crystal	case	method	remark	polarization switching barrier [meV per formula unit]	energy of the switched state referenced to the as-built state, dopants staying on the same sites [meV per formula unit]	switched charge density along c divided by two (Ps) [μC/cm2]
Sr/W co-substituted Pca2₁ ZrO2 (Sr on 6.25% of cation sites, W on 6.25% of cation sites)	mechanically free, single SQS configuration Zr28Sr2W2O64, uniform polarization flip, spacer layers turn polar and polar layers turn into spacers	LDA	not checked against measurements	22.6	-5.3	55.2